First-principles data

With PBE+D3, we obtain for CdPb3O4 (space group P4mm) (remark: doubtful: it includes the strain energy of another functional's geometry) a formation energy of -1.0 eV per atom.